DFT results

Calculations on an oxygen divacancy (VO–VO) in rhombohedral AlLaO3 (R-3c, rhombohedral) with r²SCAN yield a metastable transition level (4+/3+) above E_v of 2.64 eV and a metastable triple donor level (3+/2+) above E_v of 2.58 eV.
Calculations on a cubic InAs(100)/chalcopyrite ZnSnSb2(100) stack, fit 3 with r2SCAN+rVV10 with HSE06 band edges (remark: not checked against measurements) yield an E_v(InAs) - E_v(ZnSnSb2) of -0.55 eV and an E_c(InAs) - E_c(ZnSnSb2) of -0.63 eV.
With r2SCAN+rVV10, we obtain for Ba3La2PuTe6 (C2/m) an average net Bader charge per Ba atom of 1.30 e, an average net Bader charge per La atom of 1.61 e, an average net Bader charge per Pu atom of 1.39 e and an average net Bader charge per Te atom of -1.42 e.
Calculations on Se3TaV (C2/m, monoclinic) with r2SCAN + spin-orbit coupling yield a magnetic anisotropy ΔE of 0.44 meV per magnetic atom.
Calculations on interstitial Ba in BaSiN2 (Cmce) (in the growth that favours it most) with r2SCAN with HSE06 band edges (remark: further charges may be stable) yield a defect formation energy at mid-gap of 6.22 eV.
Calculations on FeAuSb6 (C2/m) with r2SCAN+rVV10 yield a V_zz(Au) of 2.77 ×10²¹ V/m², an asymmetry parameter η of the Au EFG tensor of 0.16, a magnitude of the Au quadrupole coupling constant of 36.6 MHz and a highest-frequency Au NQR line of 18.4 MHz.
Calculations on La on Ba's site in BaZrF6 (Cmme) (in the growth that favours it most) with r2SCAN with HSE06 band edges (remark: further charges may be stable) yield a defect formation energy at mid-gap of -1.84 eV.
With r²SCAN, we obtain for IIrNaO6 (P312, trigonal) a V_zz(Ir) of -26.0 ×10²¹ V/m² and an asymmetry parameter η of the Ir EFG tensor of 0.31.
Calculations on FeO4Os (I41md, tetragonal) with r2SCAN+U yield a V_zz(Os) of -6.18 ×10²¹ V/m², an asymmetry parameter η of the Os EFG tensor of 0.36, a magnitude of the Os quadrupole coupling constant of 128 MHz and a highest-frequency Os NQR line of 65.6 MHz.
With HSE06 + spin-orbit coupling, we obtain for holes in B3H8Na (Pmn21, orthorhombic) a largest ratio of power factor to scattering time at 300 K of 11 ×10¹⁰ W/(m K² s), a largest ratio of power factor to scattering time at 600 K of 21 ×10¹⁰ W/(m K² s) and a largest ratio of power factor to scattering time at 900 K of 25 ×10¹⁰ W/(m K² s).
With r2SCAN+rVV10, we obtain for Au-197 Mossbauer data on AuSb (Cmcm, orthorhombic) a ΔE_Q(Au) of -1.64 mm/s, a V_zz(Au) of -14.2 ×10²¹ V/m² and an asymmetry parameter η of the Au EFG tensor of 0.74.
With r2SCAN + spin-orbit coupling, we obtain for Co5Pd (C2/m) a Pd orbital magnetic moment (spin quantization axis along [1 0 0.21]) of 0.028 Bohr magnetons and a Pd orbital magnetic moment (spin quantization axis along [0.22 0 1]) of 0.025 Bohr magnetons.
Calculations on FeZn5Zr6 (Immm, orthorhombic) with r2SCAN + spin-orbit coupling yield a Fe orbital moment for magnetization along the b axis of 0.034 Bohr magnetons and a Fe orbital moment for magnetization along the c axis of 0.035 Bohr magnetons.
With r2SCAN + spin-orbit coupling, we obtain for BaCuMnSe3 (Cmcm, orthorhombic) a MAE/V of 0.39 MJ/m³, a magnetic anisotropy ΔE of 0.34 meV per magnetic atom, an anisotropy field B_a of 2.9 T, a magnetic hardness parameter κ of 2.09 and a theoretical (BH)_max of 22 kJ/m³.
With r²SCAN, we obtain for InIr2Ta2 (P4/mbm, tetragonal) an asymmetry parameter η of the Ta EFG tensor of 0.13, a V_zz(Ir) of -12.9 ×10²¹ V/m² and an asymmetry parameter η of the Ir EFG tensor of 0.67.
Calculations on Au-197 Mossbauer data on AuFr2HO (P21/m, monoclinic) with r2SCAN+rVV10 yield a ΔE_Q(Au) of -0.28 mm/s, a V_zz(Au) of -2.54 ×10²¹ V/m² and an asymmetry parameter η of the Au EFG tensor of 0.51.
Calculations on O7Si2SrZr (C2, monoclinic) with r²SCAN yield a S_vib at 50 K of 11 J/(mol K).
With r²SCAN, we obtain for Au-197 Mossbauer data on AuMgZn4 (Cmcm, orthorhombic) a ΔE_Q(Au) of 1.56 mm/s, a V_zz(Au) of 14.7 ×10²¹ V/m² and an asymmetry parameter η of the Au EFG tensor of 0.15.
With r2SCAN+rVV10, we obtain for Ag2Cl6HgK2 (C2/m, monoclinic) a V_zz(Hg) of -33.9 ×10²¹ V/m², an asymmetry parameter η of the Hg EFG tensor of 0.03, a magnitude of the Hg quadrupole coupling constant of 317 MHz and a highest-frequency Hg NQR line of 158 MHz.
Calculations on BaZn (P63/mmc, hexagonal) with r2SCAN+rVV10 yield an electronic DOS g(E_F) of 0.43 per eV per atom and a Sommerfeld constant without mass enhancement of 2.00 mJ/(mol K²).
Calculations on Au-197 Mossbauer data on AuCu4Ge3La2 (P-4m2, tetragonal) with r²SCAN yield a ΔE_Q(Au) of 2.47 mm/s, a V_zz(Au) of 23.3 ×10²¹ V/m² and an asymmetry parameter η of the Au EFG tensor of 0.00.
With r2SCAN+rVV10 with HSE06 band edges, we obtain for a Bi antisite on the Sb site (BiSb) in Ba2BiMgSb (Cmc21, orthorhombic) (at the allowed chemical potentials that minimize its formation energy) an E_f(q = 0, E_F = E_VBM) of -0.01 eV.
Calculations on holes in rhombohedral Sb2Se3 (R-3m, rhombohedral) with HSE06 + spin-orbit coupling yield a largest ratio of power factor to scattering time at 600 K of 50 ×10¹⁰ W/(m K² s) and a largest ratio of power factor to scattering time at 900 K of 78 ×10¹⁰ W/(m K² s).
Calculations on holes in SrZr2F10 (C2/c) with r2SCAN + spin-orbit coupling (remark: The holes are so heavy that they may hop rather than move in bands, which the calculation assumes) yield a largest ratio of power factor to scattering time at 300 K of 5.3 ×10¹⁰ W/(m K² s), a largest ratio of power factor to scattering time at 600 K of 4.8 ×10¹⁰ W/(m K² s) and a largest ratio of power factor to scattering time at 900 K of 4.0 ×10¹⁰ W/(m K² s).
With r2SCAN with HSE06 band edges, we obtain for La on Ba's site in Ba2MgB6O12 (R-3) (in the growth that favours it most) an E_f(q = +1, E_F = E_VBM) of -3.31 eV, an E_f(q = 0, E_F = E_VBM) of 2.62 eV, an E_f(q = -1, E_F = E_VBM) of 7.67 eV, an E_f(q = -2, E_F = E_VBM) of 14.56 eV and an E_f(q = -3, E_F = E_VBM) of 20.12 eV.
With r²SCAN, we obtain for PtScZr2 (Immm, orthorhombic) a V_zz(Pt) of 18.4 ×10²¹ V/m² and an asymmetry parameter η of the Pt EFG tensor of 0.11.
Calculations on holes in N6Si2Sr5 (C2/c, monoclinic) with HSE06 + spin-orbit coupling yield a thermopower at 600 K for a doping level of 1e+21 cm⁻³ of 105 uV/K.
Calculations on La6OsO12 (R-3) with r²SCAN yield a magnitude of the Os quadrupole coupling constant of 340 MHz and a highest-frequency Os NQR line of 188 MHz.
Calculations on Ca2AgAuP2 (P-6m2) with r²SCAN yield a highest-frequency Au NQR line of 330 MHz.
With r2SCAN + spin-orbit coupling, we obtain for Hf2Mn3Si (P63/mmc, hexagonal) a MAE/V of 2.90 MJ/m³ and a magnetic anisotropy ΔE of 0.54 meV per magnetic atom.
With r²SCAN, we obtain for a neutral vacancy on the Ge sublattice (VGe) in Ge2Ru2Y (I4/mmm, tetragonal) (germanium chemical potential at its upper limit) an energy of formation of 3.94 eV.
Calculations on AgNbO6Te (P-31c, trigonal) with HSE06 + spin-orbit coupling yield an undoped electrical conductivity over relaxation time along the a axis at 900 K of 7.9e-05 ×10¹⁸ per Ω m s and a σ_c/τ (undoped, 900 K) of 1.7e-05 ×10¹⁸ per Ω m s.